DFT results

Cu3SbTe3Se (Cm) by SG4 (remark: doubtful: it includes the strain energy of another functional's geometry) => ΔH_mix relative to Cu3SbSe4 (I-42m) and Cu3SbTe4 (I-42m) 5.599 meV atom⁻¹